Within r2SCAN on HSE06 geometries, a rhodium substitutional on titanium in rutile TiO<sub>2</sub> [No. 136] (charge +2, spin 3/2, about C2 symmetry, nucleus: Rh with 6 O at 1.82 to 1.97 Å, part of the defect and with the most spin) (remark: transition-metal guests' couplings missed their lab check; the ground state is unsure; the orbital term is left out, and may be large) is found to have a Fermi contact hyperfine coupling of ¹⁰³Rh of 27.2 MHz and an anisotropic ¹⁰³Rh hyperfine constant b (A∥ = a + 2b) of 1.02 MHz.